DFT results

In₃AlSb₄ in Amm2, orthorhombic by PBEsol => V/N 33 Å^3/atom
W2VMoC4 in R3m by PBEsol => elastic constant C33 531.2 GPa, elastic constant C44 230.2 GPa, ν_VRH 0.284, polycrystalline longitudinal sound velocity 7.159 km/s, polycrystalline shear wave velocity 3.929 km/s, θD from elastic constants 607.9 K
AuCu₂VSe₄ in P4̄2m, tetragonal by mBEEF => average electron effective mass 1.53 m_e
Ba₂MgInAu₄Zn₄ in C2/m, monoclinic by vdW-DF3-opt1 (remark: doubtful: it includes the strain energy of another functional's geometry) => E_f -0.5 eV per atom
RbK₂WS₄ in I4̄2m, tetragonal by LDA => density of states within about 0.4 eV of the Fermi energy 0.501 states/eV per atom
PdPtGe in P6₃mc, hexagonal by r²SCAN => V/N 16 Å^3/atom
Lu₄CS₃ in I4/mmm, tetragonal by PBEsol => intrinsic resistivity at 300 K 21 μΩ cm
Nb₂N (diniobium nitride) in R3̄m, rhombohedral by r²SCAN => min. optical phonon freq. at Γ (imag. as negative) 134.8 cm^-1
SrGa₂P₂ in R3̄m, rhombohedral by LDA => computed Eg 0.0 eV
Nb₃C₂ in R3̄c, rhombohedral by r²SCAN => intrinsic resistivity at 300 K 54 μΩ cm
Rh₂Cu₃ in I4/mmm, tetragonal by r²SCAN => min. optical phonon freq. at Γ (imag. as negative) 95.89 cm^-1
inverse Heusler Ti₂CoAl by EAM (force field) => min. optical phonon freq. at Γ (imag. as negative) 155.8 cm^-1
Hf₂CuSn in P4/mmm, tetragonal by HSE06 => min. optical phonon freq. at Γ (imag. as negative) 95.27 cm^-1
NiRhAl₂ in Fm3̄m, cubic by PET-OMat-S (machine-learned potential) => min. optical phonon freq. at Γ (imag. as negative) 164.3 cm^-1
MgPtP in P-6m2, on the lattice of MgNiP by r²SCAN => density of states within about 0.2 eV of the Fermi energy 0.269 states/eV per atom, ⟨vF⟩ 10.26 10⁵ m/s, directionally averaged bare plasma frequency 7.420 eV, ħω_p,ab 8.451 eV, ħω_p,c 4.729 eV, product of resistivity and electron mean free path, averaged over directions 10.06 10⁻¹⁶ Ω m²
Ga₂AlBP₄ in Amm2, orthorhombic, -4.5% uniaxial strain along [010] by r2SCAN+D4 (remark: doubtful) => ε(0) 11